DFT results

Crystal; System; Method; Remark; Result
O/Ir(111) at θ = 1/4 ML, fcc hollow sites, (2×2); band of the C-C stretch of CH2 bonded to C and Ir (one mode per cell) at the reacting site after the step Ru(EtCp)2 → C14H17Ru* + H* (Ru(EtCp)2 dissociates at a C-H bond of an ethyl's CH3), 1.0 nm² cell; DFT-PBEsol; the product may have lower forms; average length of the stretching bonds 1.518 Å
clean Si0.25Ge0.75(001) with the 2×1 reconstruction; band of the symmetric B-H stretch of BH2 bonded to Si (one mode per cell) at the reacting site after the step BH3(g) → BH2* + H* (at the two atoms of one dimer (bare Si and bare Si)), 2.5 nm² cell; r2SCAN+rVV10; the product may have lower forms; "average length of the stretching bonds 1.194 Å; Cartesian interatomic force constant along the bond 22.1 eV/Å²"
α-cristobalite SiO2(101) with 4.9 single silanols per nm²; band of the O-H stretch of OH bonded to Ga (2 modes per cell) at the reacting site before the step Ga-O-H* + HfCl4 → Ga-O-HfCl3* + HCl (earlier: GaMe3 binds at O-H and loses Me as CH4, then H2O replaces the grafted group's Me with OH, releasing CH4 (twice)), 1.6 nm² cell; r2SCAN+rVV10; -; "average length of the stretching bonds 0.961 Å; Cartesian interatomic force constant along the bond 50.3 eV/Å²"
NH2/NH-terminated β-Si3N4(0001) (6.0 NH2 nm⁻², 6.0 NH nm⁻²); band of the antisymmetric C-H stretch of CH2 bonded to C and Ru (2 modes per cell) at the reacting site after the step Ru(dmbd)(CO)3 → Ru(dmbd)(CO)2* + CO (dmbd = 2,3-dimethylbutadiene), 1.5 nm² cell; DFT-PBEsol; the product may have lower forms; average length of the stretching bonds 1.097 Å
amorphous InGaZnO4 with 6.9 OH per nm²; band of the O-H stretch of OH bonded to Ga (one mode per cell) at the reacting site after the step O-SiH2(NHtBu)* + H2O → O-SiH2(OH)* + tBuNH2 (earlier: SiH2(NHtBu)2 binds at O-H and loses NHtBu as tBuNH2), 1.2 nm² cell; DFT-PBEsol; "one small patch, and a learned potential made the glass; the product may have lower forms"; average length of the stretching bonds 0.973 Å
hydroxylated m-ZrO2(-111) with 4.5 bridging OH/nm²; band of the O-H stretch of OH bonded to Hf and two Zr (one mode per cell) at the reacting site before the step O-H* + O-HfCl3* → (O)2HfCl2* + HCl (earlier: HfCl4 binds at O-H and loses Cl as HCl), 1.3 nm² cell; DFT-PBEsol; -; average length of the stretching bonds 0.978 Å
hydroxylated monoclinic HfO2(001), with 7.6 bridging OH per nm²; band of the O-H stretch of OH bonded to two Hf (4 modes per cell), 1.1 nm² cell; rev-vdW-DF2; -; average length of the stretching bonds 0.971 Å
Si(100)-(2×1) surface made up of H–Si–Si–NH2 dimers with all NH2 groups on one side of the row; "band of the Mo-Cl stretch of Cl bonded to Mo (mixed with the wag of NH2 bonded to Si; motion of the slab's own bonds; 2 modes per cell) at the reacting site after the step N-H* + MoO2Cl2 → N-MoO2Cl* + HCl, 1.2 nm² cell"; rev-vdW-DF2; the product may have lower forms; average length of the stretching bonds 2.287 Å